DFT results

Calculations on one Li atom on free-standing pristine monolayer 1T-PtSe2 with r2SCAN+rVV10 (remark: not checked against measurements) yield an energy barrier for passing through the monolayer from the landing site of 1.87 eV.
With rev-vdW-DF2 on r2SCAN+rVV10 geometries, we obtain for lone sodium adatom on suspended monolayer 1H-MoS2 with one oxygen dopant replacing an S atom of the upper face (remark: not checked against measurements) a penetration barrier from above, relative to the landing site of 7.64 eV and an energy barrier for penetration through the sheet from below, measured from the landing site of 7.25 eV.
With RPBE on r2SCAN+rVV10 geometries, we obtain for Ru adatom on freestanding pristine 1H-MoS2 monolayer, biaxially stretched by 4% (remark: not checked against measurements; assumes that the spin changes freely) an energy barrier for passing through the monolayer from the landing site of 1.34 eV and an energy barrier for passing through the monolayer from its lowest-energy site of 1.32 eV.
With RPBE on r2SCAN+rVV10 geometries, we obtain for one Mg atom on free-standing monolayer 1H-MoTe2 with one Te vacancy in the upper face (remark: not checked against measurements; assumes that the spin changes freely) a penetration barrier from above, relative to the landing site of 2.96 eV and an energy barrier for penetration through the sheet from below, measured from the landing site of 1.36 eV.
Calculations on a single Cu atom on unsupported monolayer hexagonal BN with one B vacancy at 6% equibiaxial tensile strain with rev-vdW-DF2 on r2SCAN+rVV10 geometries (remark: not checked against measurements; leaving the opening costs more) yield an energy barrier for passing through the monolayer from the landing site of 0.17 eV.
Calculations on K adatom on a free-standing 1H-WS2 monolayer with two neighbouring V_S2 column vacancies, top and bottom S missing in each with HSE06+rVV10 on r2SCAN+rVV10 geometries (remark: not checked against measurements) yield an energy barrier for passing through the monolayer from the landing site of 5.41 eV.
With r2SCAN+rVV10 on rev-vdW-DF2 geometries, we obtain for Zr/1H-NbS2 monolayer with one upper-face S monovacancy (one Zr atom, no substrate) (remark: not checked against measurements; noisy, as this method makes the sheet falsely magnetic) a penetration barrier from above, relative to the landing site of 1.83 eV and an energy barrier for penetration through the sheet from below, measured from the landing site of 2.24 eV.
Calculations on one Sb atom on free-standing monolayer 1H-MoS2 with three empty S columns about one ring with r2SCAN+rVV10 (remark: not checked against measurements; leaving the opening costs more) yield an energy barrier for passing through the monolayer from the landing site of 1.52 eV.
Calculations on one Na atom on substrate-free monolayer 1H-MoSe2 with a Mo-centred vacancy including three of its first-shell Se atoms (cut from the top face) with HSE06+rVV10 on r2SCAN+rVV10 geometries (remark: not checked against measurements) yield a penetration barrier from above, relative to the landing site of 1.02 eV and an energy barrier for penetration through the sheet from below, measured from the landing site of 0.99 eV.
With rev-vdW-DF2 on r2SCAN+rVV10 geometries, we obtain for one Mn atom on free-standing monolayer 1H-WSe2 with two neighbouring empty Se columns (remark: not checked against measurements; assumes that the spin changes freely; leaving the opening costs more) an energy barrier for passing through the monolayer from the landing site of 1.02 eV and an energy barrier for passing through the monolayer from its lowest-energy site of 0.75 eV.
With RPBE on r2SCAN+rVV10 geometries, we obtain for a single Mn adatom on free-standing monolayer h-BN containing a B monovacancy with its 3 edge atoms substituted by O (remark: not checked against measurements; assumes that the spin changes freely) an energy barrier for passing through the monolayer from the landing site of 2.22 eV.
With HSE06+rVV10 on r2SCAN+rVV10 geometries, we obtain for Bi adatom on freestanding N-doped divacancy graphene with 4 N atoms substituted at the vacancy edge (remark: not checked against measurements) an energy barrier for passing through the monolayer from the landing site of 3.88 eV.
With HSE06+rVV10 on r2SCAN+rVV10 geometries, we obtain for single Sb atom on freestanding monolayer h-BN with a divacancy (remark: not checked against measurements; leaving the opening costs more) an energy barrier for passing through the monolayer from the landing site of 1.37 eV.
Calculations on one Na atom on free-standing monolayer 1H-TaS2 with two S vacancies, one in each face and as close as they can be with rev-vdW-DF2 (remark: not checked against measurements) yield an energy barrier for passing through the monolayer from the landing site of 3.24 eV.
With HSE06+rVV10 on r2SCAN+rVV10 geometries, we obtain for one W adatom on unsupported monolayer graphene bearing a divacancy in the 555-777 configuration (remark: not checked against measurements; assumes that the spin changes freely) an energy barrier for passing through the monolayer from the landing site of 2.67 eV.
Calculations on Ir adatom on a free-standing 1H-WSe2 monolayer with two neighbouring V_Se2 column vacancies, top and bottom Se missing in each with RPBE on r2SCAN+rVV10 geometries (remark: not checked against measurements; the top is a crossing of two electronic states; assumes that the spin changes freely; leaving the opening costs more) yield an energy barrier for passing through the monolayer from the landing site of 0.13 eV and an energy barrier for passing through the monolayer from its lowest-energy site of 0.36 eV.